Computed values

Q: What does PBEsol give for diffusion of the Cu vacancy along the metastable form of the Σ5 (310)[001] symmetric tilt grain boundary in θ-CuAl2 (remark: not checked against measurements; metastable, as the host can rebuild around the defect)?
A: The energy change on moving the defect from bulk CuAl₂ to the boundary (negative if energetically favourable) is -0.35 eV.